DFT results

With HISS, we obtain for the F_O defect in melt-quenched amorphous InGaZnO4 (quench rate: 3 K/ps) (where the removed O had bonds to Ga (1.85 Å), Zn (1.96 Å) and In (2.16 and 2.38 Å)) (remark: a learned potential made the glass; not checked against measurements; one site in one model) a reaction energy E_r for occupying the vacant O site from ½F2 (charge state going from 0 to +1, electron chemical potential at the CBM, negative if downhill) of -3.72 eV and a reaction energy E_r for occupying the vacant O site from ½F2 (charge state going from +2 to +1, electron chemical potential at the CBM, negative if downhill) of -5.98 eV.